{"formula": "LiRh2Al", "sg": "Fm-3m", "case": "(210) surface", "xc": "DFT-r2SCAN", "E_surf [J/m^2]": 2.04}